Simulation summary

1. Cu$_{4}$SiSr [P-6m2, hexagonal]: r2SCAN mean atomic volume 16 A^3/atom